{"compound": "amorphous In-Ga-Zn-O (In:Ga:Zn = 2:1:2)", "system": "H atom (neighbours Zn at 1.65 Å (which has 3 O), Ga at 2.03 Å (4 O), Zn at 2.05 Å (4 O); nearest O at 2.44 and 2.71 Å) at interstitial H (charge -1; as H on metal; nearest metals Zn at 1.7 Å, Ga at 2.0 Å, Zn at 2.0 Å, Ga at 3.1 Å and Zn at 3.2 Å)", "method": "DFT (r2SCAN)", "remark": "such values missed their lab check, which had only other elements; a learned potential made the glass; usually not the lowest form at this charge", "²H quadrupolar coupling constant (C_Q) [MHz]": 0.053, "asymmetry parameter η of the electric field gradient tensor": 0.31}
{"compound": "wurtzite GaN", "space_group": "P63mc", "system": "B on Ga's site next to Be on Ga's site, in its lowest form at each charge", "method": "hybrid DFT (HSE06)", "remark": "the pair may not be bound; not checked against measurements", "trap level Et − Ev (0/-) [eV]": 0.93, "d(ET − EV)/dp, 0/-1 level [meV/GPa]": -25, "pressure coefficient of EC − ε(0/-1) [meV/GPa]": 63}
{"compound": "interstitial O in non-crystalline Ga-Zn oxide of metal ratio Ga:Zn = 2:1", "system": "at a site where it rests at charge 0 as a peroxide ion, with O bonded to Ga at 1.90 Å, and O bonded to Zn at 2.05 Å, Zn at 2.08 Å, Ga at 2.19 Å, Fermi level at the conduction band minimum, against ½O2", "method": "DFT (r2SCAN)", "remark": "a learned potential made the glass; not checked against measurements, and a related check on crystals missed; one site in one model; includes a lasting rearrangement of the glass", "defect formation energy, q = -2 [eV]": -1.45}
{"compound": "polar orthorhombic (Pca21) ZrO2 with N on 1.56% of the anion sites and Cl on 1.56% of the anion sites", "system": "stress-free, Zr32O62NCl cell, uniform polarization reversal with oxygen crossing the cation planes, through Pbcm", "method": "DFT (LDA)", "remark": "not checked against measurements", "energy barrier for polarization reversal [meV per formula unit]": 120.4, "relative energy of the reversed state (initial state = 0, dopants not redistributed) [meV per formula unit]": 4.2, "half the switched polarization along c [μC/cm2]": 63.9}
{"compound": "Mn substituting for Ni at the coincidence interface of NiAl(110) with Ta-terminated WC-type TaN(0001)", "system": "one solute atom per 1.51 nm², matched at 13:20 surface cells, rotated by 16.1°, TaN strained by 1.5% and -0.6%", "method": "DFT-PBEsol", "remark": "not checked against measurements; an idealized interface, with no sites tried inside the TaN", "segregation energy at the most stable site, relative to a substitutional site in bulk NiAl (negative = favorable segregation) [eV]": -0.53}
{"compound": "AlCl adsorbed on Rh(100)", "method": "r2SCAN+rVV10//rev-vdW-DF2", "remark": "the same calculation in rev-vdW-DF2 missed its lab check on binding energies", "harmonic Gibbs free energy of adsorption at 10 Pa and 200 °C [eV]": -3.20, "harmonic Gibbs free energy of adsorption at 10 Pa and 300 °C [eV]": -2.96, "harmonic Gibbs free energy of adsorption at 10 Pa and 400 °C [eV]": -2.73}
{"compound": "amorphous GaZnO_x (Ga/Zn = 1/5)", "system": "Zn atom (bonded to 4 O at 1.98 to 2.05 Å), pristine, quenched model 7", "method": "r2SCAN with semicore states", "remark": "such values missed their lab check; a learned potential made the glass", "nuclear quadrupole coupling constant C_Q of ⁶⁷Zn [MHz]": -18.0}
{"compound": "amorphous In-Ga oxide (In:Ga = 1:5)", "system": "O atom (bonded to 1 In and 2 Ga; 2.55 Å from the defect) at an O vacancy (charge +2; the missing O was bonded to 3 Ga; nearest metals Ga at 1.9 Å, Ga at 2.2 Å, Ga at 2.8 Å, Ga at 3.0 Å and Ga at 3.3 Å)", "method": "HSE06 on r2SCAN geometries", "remark": "such values missed their lab check; a learned potential made the glass; includes a lasting rearrangement of the glass", "¹⁷O QCC (C_Q) [MHz]": 3.79}
{"compound": "ring fragment cyclo[C(CH2)CHCCHCH] on Al-terminated D0_23-ZrAl3(110)", "method": "rev-vdW-DF2", "shortest C–Al bond length between adsorbate and surface [Å]": 1.97, "shortest C–Zr bond length between adsorbate and surface [Å]": 2.60, "maximum C–C bond distance in the adsorbate [Å]": 1.48}
{"compound": "β-Si3N4(0001) with 6.0 NH2 and 6.0 NH per nm²", "system": "etch step (*N)2(*NH)Si(NH2) + HF(g) + H2O(g) → (*N)2(*NH)SiF + H2O(g) + NH3(g) (HF replacing NH2, with H2O as the proton's relay), 1.50 nm² cell", "method": "transition-state theory on RPBE//r2SCAN+rVV10", "remark": "r2SCAN+rVV10 missed its lab check on barriers; a lower path may exist", "log10 of the rate coefficient in s⁻¹ for crossing the activation barrier from the adsorbed state, 25 °C": -9.7, "log10 of the rate coefficient in s⁻¹ for crossing the activation barrier from the adsorbed state, 250 °C": 0.2, "log10 of the rate coefficient in s⁻¹ for crossing the activation barrier from the adsorbed state, 600 °C": 5.6}
{"compound": "Hf0.5Zr0.5O2:Li (Pca2₁, 6.25% cation-site substitution, 4.69% of O sites vacant for charge balance)", "system": "0 GPa, Hf15Zr15Li2O61 quasirandom supercell, single configuration", "method": "r2SCAN+rVV10", "remark": "the polar phase is strongly distorted", "average Bader charge of Li [e]": 0.91, "average Bader charge of Hf [e]": 2.72, "average Bader charge of Zr [e]": 2.69, "average Bader charge of O [e]": -1.36}
{"compound": "gas-phase protolytic release of cyclopentadiene from CpRh(butadiene) by HCl, leaving Rh(CH2CHCHCH2)Cl", "method": "PW6B95-D3(BJ)//ωB97X-D3(BJ)", "remark": "the same calculation in ωB97M-V missed its lab check on activation energies; part of the path wasn't followed, so the barrier may be higher", "singlet TS enthalpy relative to isolated reactants (T = 298 K) [kJ mol⁻¹]": 97.9}